When one triplet O2 molecule in SiO2 in non-crystalline form (at one cell's lowest site, centred 3.18 Å from the nearest atom of the undisturbed glass, closest contact O to O 3.11 Å, at rest) is calculated with r2SCAN+rVV10 (remark: a learned potential made the glass; the search can miss sites where the gas takes an electron or reacts), the Bader charge of the molecule is -0.01 e, the share of the free molecule's spin that stays on it is 0.99, the bond length in the molecule is 1.224 Å, the largest displacement of an atom of the glass is 0.02 Å and the strain energy of the glass is 0.00 eV.

When one NH3 molecule in amorphous carbon hydrogenated to 36 at.% H (model composition C96H54) (at one cell's lowest site, centred 2.31 Å from the nearest atom of the undisturbed glass, closest contact H to H 2.04 Å, at rest) is calculated with r2SCAN+rVV10 (remark: the glass is a bond-switching model; for the intact gas, which may also react with the glass), the Bader charge of the molecule is -0.01 e, the longest bond length in the molecule is 1.022 Å, the largest displacement of an atom of the glass is 0.11 Å and the strain energy of the glass is 0.02 eV.